Calculated properties

[DFT-PBEsol] Sb2B3N5 (R3m), on the lattice of In2B3N5: nearest-neighbor distance averaged over all atoms = 1.687 Å, avg. NN distance at the Sb site (4 neighbors) = 2.124 Å
[DFT-PBE] K₂LiFeF₆ (P-3m1) (remark: doubtful): directional harmonic mean hole mass ⟨1/m_h*⟩⁻¹ = 8.346 m₀
[DFT (r2SCAN)] LaAlNb₂O₈ (Cm): density = 4.587 g/cm^3, nearest-neighbor distance averaged over all atoms = 1.910 Å, unit-cell edge length a = 12.75 Å, lattice constant b = 3.863 Å, lattice parameter c = 7.557 Å, β (conventional cell) = 111.0 degrees
[DFT-PBEsol] CsCl-type TiRu, +1% uniaxial deformation along [001]: average DOS within approximately ±0.2 eV of the Fermi level = 0.268 states/eV per atom, mean Fermi velocity ⟨v_F⟩ = 6.592 10⁵ m/s, strain energy per atom = 1.562 meV atom⁻¹, longitudinal stress in uniaxial tension (+) or compression (−) = 3.534 GPa
[DFT-PBE] CuMnSb (I-4m2), -4.5% [100] uniaxial strain, lateral dimensions fixed: magnetic moment = 0.0 μ_B/atom
[PET-OMAD-S (machine-learned potential)] HgMgS2 (P4/mmm): wavenumber of the lowest-lying optical phonon at the Brillouin zone centre (negative if imaginary) = 66.32 cm-1
[EAM (force field)] PtCo₂Al₆ (P4/mmm), pressurized to 2 GPa: mean atomic volume = 17 Å³ per atom
[DFT-PBE] In2ScAlN4 (Pm), on the lattice of In2GaAlN4: nearest-neighbor distance averaged over all atoms = 1.995 Å, avg. NN distance at the Sc site (4 neighbors) = 2.094 Å